Computed values

formula	space group	method	E_mix (ref. Na₆TePo₂ and Li₆TePo₂, both Immm) [meV per atom]
orthorhombic Na₅LiTePo₂	Imm2	optB88-vdW	17.23